Calculated properties

Task: estimate the PBEsol on HSE06 geometries result for the strontium-nitrogen pair (SrHf–NO) in baddeleyite-type hafnia (charge +2, spin 1/2, on the O site with 3 Hf at a mean 2.08 Å, about C1 symmetry, nucleus: Hf with 7 O at 2.05 to 2.25 Å and 1 N at 2.91 Å, 2.91 Å from the atom with the most spin) (remark: the isotropic part lacks core polarization).
Answer: ¹⁷⁷Hf isotropic hyperfine parameter a_iso 25.9 MHz and ¹⁷⁷Hf dipolar HFC A_dip (A∥ = A_iso + 2A_dip) 1.93 MHz

Q: What does hybrid DFT (HSE06) give for the lanthanum-gallium pair (LaZr–GaHf) in HfZrO4 (HZO) (No. 7) (polar orthorhombic phase, Hf and Zr in alternate (001) planes, charge -1, spin 1/2, about C1 symmetry, nucleus: Hf with 7 O at 2.02 to 2.31 Å, 2.12 Å from the atom with the most spin) (remark: this charge is never the stable one; the isotropic part lacks core polarization)?
A: The ¹⁷⁷Hf isotropic hyperfine parameter a_iso is -5.24 MHz and the ¹⁷⁷Hf dipolar HFC A_dip (A∥ = A_iso + 2A_dip) is 1.37 MHz.

Task: estimate the DD-PBE0 on HSE06 geometries result for the titanium-phosphorus pair (TiHf–PSi) in hafnon (hafnium silicate) (charge -3, spin 1, about C1 symmetry, nucleus: Hf with 8 O at 2.11 to 2.35 Å, 3.55 Å from the atom with the most spin) (remark: hardly checked against measurements for such a metal; the isotropic part lacks core polarization).
Answer: ¹⁷⁷Hf isotropic hyperfine parameter a_iso 4.72 MHz and ¹⁷⁷Hf dipolar HFC A_dip (A∥ = A_iso + 2A_dip) -0.12 MHz

Q: What does PBEsol on HSE06 geometries give for Hf on Si's site next to N on O's site in alpha-quartz SiO2 (P3221) (charge +1, spin 1, about C1 symmetry, nucleus: Hf with 5 O at 1.88 to 2.86 Å and 1 N at 2.33 Å, part of the defect, 2.33 Å from the atom with the most spin) (remark: the isotropic part lacks core polarization)?
A: The ¹⁷⁷Hf isotropic hyperfine parameter a_iso is -21.7 MHz and the ¹⁷⁷Hf dipolar HFC A_dip (A∥ = A_iso + 2A_dip) is -0.38 MHz.

Task: estimate the PBEsol on HSE06 geometries result for Hf on Al's site next to Mg on Al's site in wurtzite AlN (P63mc) (charge +1, spin 1/2, about Cs symmetry, nucleus: Hf with 5 N at 2.01 to 2.92 Å, part of the defect, 5.03 Å from the atom with the most spin) (remark: the isotropic part lacks core polarization).
Answer: ¹⁷⁷Hf isotropic hyperfine parameter a_iso 3.63 MHz and ¹⁷⁷Hf dipolar HFC A_dip (A∥ = A_iso + 2A_dip) 0.52 MHz

Task: estimate the hybrid DFT (HSE06) result for the hafnium-iron pair (HfGa–FeGa) in beta-gallium(III) oxide (No. 12) (charge +1, spin 5/2, on the Ga site with 6 O at a mean 2.00 Å and the Ga site with 6 O at a mean 2.00 Å, about C1 symmetry, nucleus: Hf with 6 O at 2.01 to 2.15 Å, part of the defect, 3.13 Å from the atom with the most spin) (remark: hardly checked against measurements for such a metal; the isotropic part lacks core polarization).
Answer: ¹⁷⁷Hf isotropic hyperfine parameter a_iso 1.47 MHz and ¹⁷⁷Hf dipolar HFC A_dip (A∥ = A_iso + 2A_dip) 0.11 MHz

Q: What does DD-PBE0 on HSE06 geometries give for the vacancy-hafnium pair (VAl–HfAl) in theta-aluminum oxide (No. 12) (charge 0, spin 1, on the Al site with 4 O at a mean 1.77 Å and the Al site with 4 O at a mean 1.77 Å, about Cs symmetry, nucleus: Hf with 6 O at 1.83 to 2.28 Å, part of the defect, 3.36 Å from the atom with the most spin) (remark: the ground state is unsure; the isotropic part lacks core polarization)?
A: The ¹⁷⁷Hf isotropic hyperfine parameter a_iso is 0.01 MHz and the ¹⁷⁷Hf dipolar HFC A_dip (A∥ = A_iso + 2A_dip) is 0.04 MHz.

Task: estimate the DD-PBE0 on HSE06 geometries result for the oxygen-hafnium pair (O_i–Hf_La) in A-lanthana (charge +2, spin 1/2, about C1 symmetry, nucleus: Hf with 6 O at 2.05 to 2.27 Å, part of the defect, 3.2 Å from the atom with the most spin) (remark: the isotropic part lacks core polarization).
Answer: ¹⁷⁷Hf isotropic hyperfine parameter a_iso -10.2 MHz and ¹⁷⁷Hf dipolar HFC A_dip (A∥ = A_iso + 2A_dip) -0.36 MHz

Task: estimate the r2SCAN on HSE06 geometries result for F on O's site next to Hf on Zr's site in monoclinic ZrO2 (P21/c) (charge 0, spin 1/2, on the O site with 3 Zr at a mean 2.09 Å, about C1 symmetry, nucleus: Hf with 6 O at 2.04 to 2.24 Å and 1 F at 2.12 Å, part of the defect, 4.18 Å from the atom with the most spin) (remark: hardly checked against measurements for such a metal; the isotropic part lacks core polarization).
Answer: ¹⁷⁷Hf isotropic hyperfine parameter a_iso -0.94 MHz and ¹⁷⁷Hf dipolar HFC A_dip (A∥ = A_iso + 2A_dip) -0.07 MHz